Computed values

gaseous CrOF, name: fluorooxochromium by ωB97M-V//ωB97X-D3(BJ) → Cr-centred 3d character of the orbital holding the additional electron in the structurally relaxed anion 46 %, O-centred 2p character of the orbital holding the additional electron in the structurally relaxed anion 42 %, proportion of the added electron's orbital lying outside the occupied shells of the free atoms at the optimized anion geometry 9 %, root-mean-square radius of the excess electron's orbital at the optimized anion geometry 1.4 angstrom
antipolar orthorhombic (Pbca) ZrO2 with Ce on 6.25% of the cation sites, with the dopants filling adjacent cation planes in turn, normal to the polar phase's b axis, stress-free, Zr30Ce2O64 cell by r2SCAN+rVV10 → effective coordination number of Ce 6.8, average bond length of Ce 2.269 angstrom, effective coordination number of Zr 6.8, average bond length of Zr 2.152 angstrom, effective coordination number of O 3.4, average bond length of O 2.155 angstrom